First-principles data

formula & space group & case & method & remark & principal ¹³C hyperfine value (smallest in size) [MHz] & principal ¹³C hyperfine value (middle in size) [MHz] & principal ¹³C hyperfine value (largest in size) [MHz] & core-polarization part of the isotropic ¹³C hyperfine coupling [MHz] \\
\hline
3C-SiC & F-43m & interstitial Si, 3C polytype, charge +2, spin 1, about C3v symmetry, nucleus: C with 4 Si at 1.87 to 1.91 Å, 4.74 Å from the atom with the most spin, mean of 6 alike & HSE06 hybrid DFT & the ground state is unsure; the cell is far too small for this state & 9.09 & 9.12 & 9.26 & 0.47 \\
diamond (carbon) & - & complex of a substitutional beryllium atom and a vacancy, charge +1, spin 1/2, about Cs symmetry, nucleus: C with 3 C at 1.51 to 1.53 Å and 1 Be at 1.95 Å, 2.67 Å from the atom with the most spin, mean of 2 alike & HSE06 hybrid DFT & may not be the lowest state of this charge & 18.8 & 19.3 & 37.5 & -6.17 \\